CuMg2GaSe4 (I-4) by r2SCAN meta-GGA → net magnetic moment μ 0.0 Bohr magnetons per atom
triclinic rubidium pyroselenite (P1, triclinic) by HSE06+D3 → net magnetic moment μ 0.0 Bohr magnetons per atom